Simulation summary

ωB97M-V//ωB97X-D3(BJ) gives ZrCl2(OH)⁺ → Cl⁺ + ZrCl(OH) in the gas phase (remark: not checked against measurements; a ground state's spin is unsure) a dissociation energy at 0 K of 10.97 eV.

harmonic transition-state theory on r2SCAN+rVV10//rev-vdW-DF2 gives RuO(OH)* + H* -> RuO* + H2O* on Ru (10-15) (remark: the same calculation in rev-vdW-DF2 missed its lab check on barriers) a log10 of the forward rate constant in s⁻¹ (200 °C, per site at unit coverages) of -3.5, a log10 of the forward rate constant in s⁻¹ (300 °C, per site at unit coverages) of -0.5, a log10 of the forward rate constant in s⁻¹ (400 °C, per site at unit coverages) of 1.6 and a log10 of the backward rate constant in s⁻¹ (300 °C, per site at unit coverages) of 3.2.

r2SCAN+rVV10 gives an I atom (bonded to Hf, and to 3 Ir of the surface) of intact adsorbed HfI4 on Ir(111), with a quarter layer of O in fcc hollows (2×2) (coverage 0.98 per nm²) (remark: partly dissociated, with a bond stretched by over 18%; at best metastable, as a reacted form is lower; a bond of the surface opens) a bond length I-Hf of 3.02 Å, a shortest bond length I-Ir (to the surface) of 2.73 Å, a longest bond length I-Ir (to the surface) of 3.17 Å and a height above the adsorbate-free surface's top heavy atom of 1.2 Å.

HSE06 ΔSCF on r2SCAN+rVV10 geometries predicts that a C atom (in C2H6Ga; bonded to 3 H and Ga; one of 2 alike) of reacted GaMe3 (split into C2H6Ga (on Ge) and CH3 (on Si)) on Si0.5Ge0.5(100)-(2×1):H with one H per dimer atom (areal coverage of 0.82 per square nanometer) (remark: not checked against measurements; one random arrangement of the alloy; other products may be lower) has a core-level C 1s binding-energy shift (relative to C bonded to 3 H and Ga in gaseous GaMe3) of -0.93 eV.

r2SCAN+rVV10//rev-vdW-DF2 predicts that CH2OH(a) → CH2(a) + OH(a) on the rhodium (211) surface (remark: the same calculation in rev-vdW-DF2 missed its lab check; the slab's lower magnetic state isn't used) has an activation barrier from the adsorbed reactant of 0.89 eV.

PBEsol (partly with r2SCAN force constants) + T-matrix and Boltzmann transport predicts that Cu on Ga's site in wurtzite GaN (P63mc) (charge -1, 1 unpaired electron, no free-carrier scattering, 1e20 defects/cm³, averaged over directions) (remark: the same calculation in r2SCAN missed its lab check on dopants that give free carriers; the defect's scattering is probably a little low; leaves out scattering by the defect's spin or reorientation; sensitive to a small gap between the defect's levels) has a reduction of the lattice thermal conductivity at 300 K of 72 % and an added thermal resistivity at 300 K of 12 m K/kW.

TASK on r2SCAN+rVV10 geometries predicts that a short-circuited NbN(111)/Al0.67Sc0.33N(0001)/NbN(111) capacitor with a wurtzite film and N-terminated electrodes (single-domain film of 8 cation layers, zigzag-chain ordering of the minority cation, abrupt interfaces, rocksalt NbN coherently strained to the film) (remark: the same calculation in HSE06 missed its lab check; the electrode is strained by up to 5.0%; an electrode reconstructed) has an electron barrier (interface that the polarization points away from) of 2.03 eV, an electron barrier (interface that the polarization points toward) of 1.93 eV, a hole barrier (interface that the polarization points away from) of 1.95 eV and a hole barrier (interface that the polarization points toward) of 2.05 eV.

PBE0-D3(BJ)/SMD//B3LYP-D4 gives the aqueous cleavage of the Al-O bond of AlF2(H2O)-OAl(OH)2(H2O) (a cluster model of Al2O3) by HF with H3O⁺ (3 further explicit waters, etchant at 1 mol/L, its parts already together, a path on which the metal first binds the new group) (remark: this method missed its lab check; the metal has fewer neighbors than in many solids, so may react far more easily than its film; the metal may hold too few waters; ωB97M-V's barriers on metals are below measured ones; forms with a further bridge, which can be much lower, were left out) a Gibbs energy barrier at 25 °C (largest rise from the reactants or any minimum reached first) of 38.2 kJ/mol and a log10 of the Eyring rate per bond in s⁻¹ (25 °C, 1 mol/L of preassociated etchant) of 6.1.

r2SCAN+rVV10 predicts that the reaction Ru(tmm)(CO)3 → Ru(tmm)(CO)2* + CO* (Ru(tmm)(CO)3 = tricarbonyl(trimethylenemethane)ruthenium) at a full inhibitor layer of pyridine (bound by pyridine → C5H4N* + H*; 3.8 per nm²), less one molecule per cell, on bare C54 TiSi2(001) surface (1.57 nm² of surface per supercell) (remark: the slab has a lower form) has a Bader charge of the reacting Ti atom at the transition state of 1.33 e, a Bader charge of the reacting Si atom at the transition state of 0.21 e, a Bader charge of the reacting Ru atom at the transition state of 0.49 e and a Bader charge of the reacting C atom at the transition state of -0.21 e.

r2SCAN+rVV10 predicts that the reaction Si-CH3 + HF → Si-F + CH4 of one molecule with one Si-CH3 bond in hydrogenated amorphous silicon carbonitride (SiCN:H) with 39% H (modelled as Si36N22C28H54) (at one 1.86 Å bond picked as typical, with the attacked Si bonded to 3 N and 1 C, and the leaving C to 3 H and 1 Si at angles of 109°, 112° and 113° to the bond, before the molecule comes) (remark: the glass is a bond-switching model) has a Bader charge of the attacked Si of 3.03 e and a Bader charge of the leaving C of -0.72 e.

r2SCAN+rVV10 gives the reaction O-H* + Hf(NEtMe)4 → O-Hf(NEtMe)3* + HNEtMe (first ligand exchange) on hydroxylated (001) surface of monoclinic HfO2, bearing 7.6 bridging OH groups per square nanometre (slab model with a 1.06 nm² lateral cell) (remark: not checked against measurements; crowded by its periodic images) an adsorption energy before reaction (negative if bound) of -2.40 eV.

r2SCAN-D4/SMD//B3LYP-D4 with no outer waters predicts that the aqueous conversion of [Cu(C4H4O6)(H2O)2]⁻ (roughly seesaw, singlet, ligand bound by 2 alcohol OH, protonated at coordinated alcohol O ×2) to [Cu(C4H4O6)(H2O)]⁻ (T-shaped, singlet, ligand bound by 1 alcohol OH and 1 carboxyl O, protonated at alcohol O and coordinated alcohol O) (balanced by liquid water; ligand, in any protonation state: L-tartrate) (remark: not checked against measurements) has a standard Gibbs energy change at 25 °C of -2.3 kJ/mol.

r²SCAN predicts that an O vacancy with added H near the interface of Al2O3 on GaN(0001) (amorphous Al2O3 on GaN(0001) (Ga face), interface no. 1, 0.8 Å from the interface into the Al2O3) (remark: one site in one model; a lower structure may be missing; not checked against measurements) has a binding energy (positive if bound) relative to a free H atom (Fermi level at mid-gap of GaN) of 3.19 eV.

dielectric-dependent range-separated hybrid r2SCAN gives free-standing ML β-ZrNCl containing one Nb_Zr point defect a most stable charge with Fermi level in mid gap of 1 e, a highest stable charge of 1 e and a lowest stable charge of 0.00 e.

r²SCAN predicts that Mn substituting for Ni at the (011) twin boundary in MnP-type NiSi (most stable site, one solute atom per 0.66 nm²) has a shortest Mn-Si distance from the solute of 2.22 Å, a shortest Mn-Ni distance from the solute of 2.66 Å, a Bader charge of the Mn solute of 0.03 e, a Hirshfeld magnetic moment of the Mn solute of 1.50 μB and a Voronoi volume of the Mn solute of 11.7 Å³.

LAK + Boltzmann transport with a constant relaxation time gives primitive tetragonal LuRh4B4 (r2SCAN lattice parameters and atomic positions) (remark: the same calculation in r2SCAN missed its lab check on Hall coefficients for a constant mean free path) an ordinary weak-field Hall coefficient at 295 K (negative if electron-like) (field along a) of -0.604 ×10⁻¹⁰ m³/C, an ordinary weak-field Hall coefficient at 295 K (negative if electron-like) (field along c) of -2.40 ×10⁻¹⁰ m³/C and an ordinary weak-field Hall coefficient at 295 K (negative if electron-like) (averaged over directions) of -1.20 ×10⁻¹⁰ m³/C.

HSE06 predicts that F on O's site next to a vacancy of Si in alpha-quartz SiO2 (P3221) (charge 0, spin 1/2, about C1 symmetry, nucleus: Si with 4 O at 1.61 to 1.62 Å, 3.29 Å from the atom with the most spin) (remark: the isotropic part lacks core polarization) has a principal ²⁹Si hyperfine value (smallest in size) of -0.22 MHz, a principal ²⁹Si hyperfine value (middle in size) of 1.49 MHz and a principal ²⁹Si hyperfine value (largest in size) of 1.63 MHz.

r²SCAN predicts that the Σ19 (116)[1-10] symmetric tilt grain boundary in bcc Mo has a shortest Mo-Mo distance of 2.55 Å.

LAK ΔSCF on r2SCAN geometries gives an In atom (neighbours O at 2.05, 2.09, 2.14, 2.18 and 2.32 Å; nearest metal Zn at 2.99 Å; 2.54 Å from the defect) at an O vacancy (charge +2; the missing O was bonded to 3 In and 1 Zn; nearest metals Zn at 2.1 Å, In at 2.2 Å, In at 2.5 Å, In at 2.7 Å and Zn at 3.4 Å) in a-In-Zn-O (cation ratio In:Zn = 1:1) (remark: not checked against measurements; a learned potential made the glass; without the cell's charged background, about 0.2 eV higher per unit of positive charge) a core-level In 3d binding-energy shift (relative to its element's mean in the defect-free film) of 0.35 eV.

ωB97M-V/SMD//B3LYP-D4 gives the first transition state in the aqueous cleavage of the Si-N bond of Si(OH)2-NH in the ring Si(OH)2NH(SiH2NH)2 (a cluster model of silicon nitride) by HF2⁻ (3 further explicit waters, etchant at 1 mol/L, associative path; at this point: Si-F forms) a Si-N Wiberg bond order (bond to the leaving group) of 0.56, an intrinsic atomic orbital charge on the central Si of 1.84 e, an intrinsic atomic orbital charge on the leaving N of -0.99 e and a Si-F Wiberg bond order (forming bond) of 0.21.

RPBE//rev-vdW-DF2 predicts that the reaction SiCl* + H* → HCl* + Si* on W(110) (remark: only an estimate, as no saddle converged) has an activation barrier from the separately adsorbed reactants of 2.39 eV.

r2SCAN+rVV10 with PBEsol's Born charges and ε∞ gives a superlattice of alternating (111) layers of rock-salt MgO and BeO (5/1 cation-layer stacking, stress-free C2/m structure, apc ≤ bpc ≤ cpc, monodomain, fixed strain, T = 0 K) (remark: not checked against measurements; r2SCAN+rVV10 misses the rise in permittivity seen in real (Be,Mg)O films) a lowest principal static permittivity of 8.33, a middle principal static permittivity of 9.90 and a highest principal static permittivity of 10.8.

HSE06 on r2SCAN+rVV10 geometries predicts that a free-standing (001) film of 6 cation layers cut from polar orthorhombic (Pca21) Hf0.5Zr0.5O2 (polar axis c, Hf and Zr in alternate planes, with 2 × (O added as a peroxide) on each face per 26 Å² cell, faces named by its polarization as cut) (remark: not checked against measurements; the film left that phase as it relaxed, and what it became depends on the search; the k-mesh can miss a band edge) has an ionisation energy (polarization's positive face) of 7.43 eV, an ionisation energy (polarization's negative face) of 8.57 eV, an electron affinity (polarization's positive face) of 2.81 eV, an electron affinity (polarization's negative face) of 3.94 eV and a theoretical band gap (counting any surface states) of 4.63 eV.

ωB97M-V//ωB97X-D3(BJ) predicts that anion dissociation (SiF2ClI⁻ → SiF2Cl⁻ + I, gas phase) (remark: not checked against measurements) has a dissociation energy at 0 K of 1.50 eV.